Compound, Space group, Theory, Remark, Mixing energy relative to LaIr₂B₂N and LuIr₂B₂N in the I4/mmm structure [meV/atom]
LaLuIr4B4N2, Cmmm, r2SCAN+rVV10, doubtful: it includes the strain energy of another functional's geometry, 6.937